{"formula": "first-order saddle point along the gas-phase oxidative-addition pathway from Pt(PF3)3 + HCl to PtHCl(PF3)3", "case": "on the singlet potential energy surface", "xc": "ωB97X-D3(BJ)", "distance between the Cl and H atoms of the bond being broken [Å]": 1.73, "Cl-H Mayer bond order (breaking bond)": 0.37, "r_Pt–Cl (forming bond) [Å]": 2.52, "MBO of the forming Pt–Cl bond": 0.46, "r_Pt–H (forming bond) [Å]": 1.65, "MBO of the forming Pt–H bond": 0.49}
{"formula": "amorphous In-Ga-Zn-O (In:Ga:Zn = 5:1:6)", "case": "random atom, non-defective", "xc": "r²SCAN ΔSCF", "remark": "not checked against measurements; a learned potential made the glass", "mean O 1s core-level binding-energy shift over 32 sites (relative to the O mean in the defect-free film) [eV]": -0.04, "O 1s BE shift vs. the defect-free film's O mean (lowest of 32 sites) [eV]": -0.73, "maximum ΔEB(O 1s) over 32 sites, referenced to the mean for O in the defect-free film [eV]": 0.93, "O 1s ΔBE spread (1σ over 32 sites) [eV]": 0.33, "ΔEB(O 1s) averaged over the 5 sites with a first coordination shell of 2 In and 2 Zn, measured from the mean O value in the film without defects [eV]": -0.06, "ΔEB(O 1s) averaged over the 5 sites with a first coordination shell of 3 In and 1 Zn, measured from the mean O value in the film without defects [eV]": -0.16}